compound, symmetry, case, theory, remark, result
PbSiN2, P3m1, +0.5% (0001) biaxial strain, PBE+rVV10L, -, hole effective mass mh* harmonically averaged over directions 0.443 m0
IrCuAl2, P4/mmm, -, MACE-MPA-0 (machine-learned potential), -, "C44 98.58 GPa; νH 0.331; speed of sound (longitudinal, polycrystalline) 5.297 km/s; transverse elastic wave velocity in the polycrystal 2.660 km/s; Debye temperature derived from elastic moduli 374.2 K"
Mg3Cu5S7Se, P3m1, -, optB88-vdW, -, density of states within about 0.4 eV of the Fermi energy 0.560 states/eV per atom
BaCa, Pm-3m, -, PBEsol, -, average volume per atom 49.5 Å³ per atom
Ti2SiGeO8, Immm, +0.5% (001) biaxial strain, r2SCAN, -, maximum first-shell bond length around germanium 1.911 Å; (001) out-of-plane strain -0.115 %
La2Ag3Cu3Al4, Amm2, -, PET-OMAD-S (machine-learned potential), -, "GH 40.70 GPa; Young's modulus E in the Hill approximation 106.2 GPa; νH 0.305; speed of sound (longitudinal, polycrystalline) 4.582 km/s; transverse elastic wave velocity in the polycrystal 2.428 km/s; Debye temperature derived from elastic moduli 308.1 K"
ordered ReSe1.5S0.5, -, "2D sheet, in-plane εxx = εyy = -1.5%", PBEsol, doubtful, ionisation energy 5.16 eV
Co8PN, P-42m, -, PBEsol, -, density of states within about 0.2 eV of the Fermi energy 1.077 states/eV per atom; spin polarization around the Fermi energy -27.95 %; largest atomic spin magnetic moment 1.137 μB
Mn2FeCo, Immm, +0.8% (001) biaxial strain, PBEsol, -, lattice parameter a 2.747 Å; cell length b 3.980 Å; unit-cell parameter c 7.932 Å; crystal density 8.606 g/cm³; average nearest-neighbor distance 2.404 Å; distance from iron to the closest atom in its first coordination shell 2.400 Å
Mg2Zn2SiGeO8, Imm2, -, MACE-MPA-0 (machine-learned potential), -, average volume per atom 10.3 Å³ per atom
KNaFeF5, C2/m, -, r2SCAN, -, largest atomic spin magnetic moment 4.260 μB
HfTiZr2O8, P-42m, -3% uniaxial strain along [001], PBEsol, -, E_strain 10.68 meV per atom; applied uniaxial stress (σ > 0 for tension) -10.87 GPa
Zn3InScO6, R3m, -, MACE-MPA-0+D3(BJ) (machine-learned potential), -, GH 44.83 GPa; Young's modulus E in the Hill approximation 121.4 GPa; C11 214.3 GPa; C12 136.4 GPa; C13 86.70 GPa; C33 206.8 GPa
CoPtPd2Si4, Pm, -, PET-OMat-S (machine-learned potential), -, average volume per atom 14.3 Å³ per atom
Pb3HfNb2O9, Cmmm, "(001)-plane biaxial strain: +1%, cell clamped out of plane", r2SCAN, -, average nearest-neighbor distance 2.208 Å; distance from niobium to the closest atom in its first coordination shell 2.023 Å; maximum first-shell bond length around niobium 2.070 Å
YAlO3, R32, -, WC, -, theoretical band gap 4.04 eV